Calculated properties

ordered CdSe0.25Te0.75 in P3m1, ε_biax = +2% in the (0001) plane by r2SCAN+rVV10 → CBM effective mass 0.09 m_0